Calculated properties

tetragonal YAgS₂ (P-42₁m) was studied in TASK, where its harmonic mean of the directional hole effective masses equals 0.722 m_e.

triclinic Sr₄Zn₃HgAs₄ (P1) was studied in SOGGA11, where its harmonic mean of the directional hole effective masses equals 0.650 m_e.

monoclinic CsK₃Au₂Bi₂ (Pm) was studied in r2SCAN (remark: doubtful), where its harmonic mean of the directional hole effective masses equals 1.927 m_e.

Within PBEsol+D3(BJ), orthorhombic BaSrPb₂O₆ (Imm2) (remark: doubtful) is found to have a harmonic mean of the directional hole effective masses of 2.134 m_e.

trigonal TiSi₂C₃ (P3m1) was studied in MS0 (remark: doubtful), where its harmonic mean of the directional hole effective masses equals 0.827 m_e.

Within LDA, cubic Fr₂CsCuF₆ (Fm-3m) is found to have a harmonic mean of the directional hole effective masses of 1.828 m_e and a largest on-site spin moment of 1.054 μ_B.

rhombohedral SrGeS₂ (R-3m) was studied in PBEsol, where its harmonic mean of the directional hole effective masses equals 0.486 m_e, its modulus of rigidity (Hill average) equals 36.67 GPa, its polycrystalline Young's modulus (Hill) equals 91.75 GPa, its C11 equals 104.3 GPa and its C12 equals 29.59 GPa.

Within HSE06, orthorhombic Cu₂HgSiSe₂S₂ (Fmm2) is found to have a harmonic mean of the directional hole effective masses of 0.483 m_e and a mixing energy relative to Cu₂HgSiS₄ and Cu₂HgSiSe₄ in the I-42m structure of 6.612 meV/atom.

monoclinic Sr₂PbO₄ (P2₁/m) was studied in HSE06 (remark: doubtful), where its harmonic mean of the directional hole effective masses equals 3.207 m_e.

Ag3Sb11 (Cm) was studied in r²SCAN+rVV10, where its harmonic mean of the directional hole effective masses equals 0.350 m_e.

Within r²SCAN+D3(BJ)-ATM, orthorhombic BaScAgTe₃ (Cmcm) is found to have a harmonic mean of the directional hole effective masses of 0.302 m_e.

Within r2SCAN, InCdBiCl6 (P312) is found to have a harmonic mean of the directional hole effective masses of 0.886 m_e.